At the DFT-r2SCAN level, B2 MoW (1/1 SL) shows a density of electronic states g(E) within roughly 0.4 eV on either side of the Fermi level of 0.482 states/eV per atom, a modulus of rigidity (Hill average) of 145.4 GPa, a VRH Young's modulus of 375.1 GPa, a VRH Poisson's ratio of 0.290, a longitudinal wave velocity of the polycrystalline aggregate of 5.773 km s⁻¹ and a S-wave velocity of the polycrystalline material of 3.141 km s⁻¹.
At the DFT-HSE06 level, Sn$_{2}$CdGeSeSTe$_{2}$ (Pm) (2/2 SL) shows a density of electronic states g(E) within roughly 0.4 eV on either side of the Fermi level of 0.101 states/eV per atom.
According to WC, VSi$_{2}$ (I4/mmm) has a density of electronic states g(E) within roughly 0.4 eV on either side of the Fermi level of 0.426 states/eV per atom.
According to MS-PBEl, In$_{2}$S (Cmcm) has a density of electronic states g(E) within roughly 0.4 eV on either side of the Fermi level of 0.242 states/eV per atom.
At the DFT-HSE06 level, PdGa (Pm-3m) shows a density of electronic states g(E) within roughly 0.4 eV on either side of the Fermi level of 0.297 states/eV per atom, a modulus of rigidity (Hill average) of 30.52 GPa, a VRH Young's modulus of 85.59 GPa, a C11 of 171.5 GPa, a C12 of 132.7 GPa and a C44 of 41.36 GPa.
According to GW (G₀W₀@PBEsol), InSn (P-6m2) (1/1 SL) has a density of electronic states g(E) within roughly 0.4 eV on either side of the Fermi level of 0.553 states/eV per atom.
According to DFT-PBEsol, Cu$_{4}$SnGeS$_{2}$Te$_{4}$ (Pmn2$_{1}$) (2/2 SL) has a density of electronic states g(E) within roughly 0.4 eV on either side of the Fermi level of 0.290 states/eV per atom.
According to r²SCAN-L, ZrVCN (Pmma) has a density of electronic states g(E) within roughly 0.4 eV on either side of the Fermi level of 0.531 states/eV per atom.